formula  system  theory  remark  passivation reaction energy (negative if exothermic) exchanging atoms with orthorhombic S8 and N2 molecules (Fermi level at mid-gap of GaN) [eV]
Si2Ga-coordinated S replacing an N dangling-bond atom near the Si<sub>3</sub>N<sub>4</sub>/GaN interface on the polar faces of GaN  1.3 Å deep in a-Si<sub>3</sub>N<sub>4</sub> on Ga-face GaN (0001), interface 1  HSE  one site in one model; not checked against measurements  -0.70